First-principles data

With r²SCAN, we obtain for AlAuCu4 (C2/m, monoclinic) a permittivity at 633 nm (ε1) of -13 and a permittivity at 633 nm (ε2) of 4.5.